First-principles data

When cubic Li₃GaN₂ (Ia3̄, No. 206) ((110) in-plane biaxial strain of -3%) is calculated with DFT-r2SCAN, the electron effective mass is 0.38 electron masses.